La<sub>2</sub>BiTe (R-3m, #166), selenium at the tellurium position, on 1 of 7 sublattice sites / DFT-HSE06 / substitution energy: -0.5 eV
In<sub>6</sub>NP<sub>5</sub> (Pmm2, #25), tin at the indium position (site 4 of 4), on 1 of 12 sublattice sites / SevenNet-0 (machine-learned potential) / substitution energy: 0.3 eV
Cd3Zn2S2Se3 (Cm), As substituting for Se (next to 1 Cd and 3 Zn), 1 in 9 / DFT-HSE06 (remark: doubtful: it includes the strain energy of another functional's geometry) / substitution energy: 2.5 eV
stannite Cu2ZnGeSe4 (I-42m), V substituting for Cu, 1 in 8 / DFT-PBEsol (remark: doubtful) / substitution energy: 0.8 eV
auricupride (AuCu<sub>3</sub>), titanium at the gold position, on 1 of 8 sublattice sites / optB88-vdW (remark: doubtful: it includes the strain energy of another functional's geometry) / substitution energy: 0.2 eV
Li<sub>2</sub>Mg<sub>2</sub>BiAs (P-4m2, #115), indium at the magnesium position, on 1 of 8 sublattice sites / LAK (remark: doubtful: it includes the strain energy of another functional's geometry) / substitution energy: 1.3 eV
Ag<sub>2</sub>SnSe<sub>3</sub> (Fdd2, #43), manganese at the silver position (site 1 of 3), on 1 of 8 sublattice sites / PET-OMat-S (machine-learned potential) / substitution energy: -0.2 eV
Y<sub>5</sub>Ga<sub>2</sub>Sn (Fmmm, #69), indium at the tin position, on 1 of 4 sublattice sites / DFT-PBEsol (remark: doubtful: it relaxed to a cell whose proportions differ from the given one's by over 8%) / substitution energy: 0.9 eV
La2Pd4Al3Si (P-4m2), In substituting for Pd (site 2 of 3), 1 in 16 / MS0 (remark: doubtful: it includes the strain energy of another functional's geometry) / substitution energy: 1.1 eV
BaMg<sub>6</sub>Al<sub>2</sub> (P4/mmm, #123), cadmium at the magnesium position (12-fold site), on 1 of 48 sublattice sites / PET-OMat-S (machine-learned potential) / substitution energy: -0.4 eV
Sc<sub>4</sub>ZrNi<sub>2</sub>Bi (Fmmm, #69), magnesium at the bismuth position, on 1 of 4 sublattice sites / DFT-r2SCAN / substitution energy: 2.2 eV
LiCuAl<sub>2</sub>Se<sub>4</sub> (I-42m, #121), germanium at the aluminum position, on 1 of 8 sublattice sites / DFT-PBEsol / substitution energy: 2.0 eV